β-silicon carbide, substitutional Li on the C site by HSE06 hybrid DFT → shortest Li–C bond length, q = +3 1.93 Å, displacement of Li from the lattice site in charge state +3 1.74 Å, shortest Li–C bond length, q = +2 1.94 Å, displacement of Li from the lattice site in charge state +2 1.69 Å, shortest Li–C bond length, q = +1 1.90 Å, displacement of Li from the lattice site in charge state +1 1.75 Å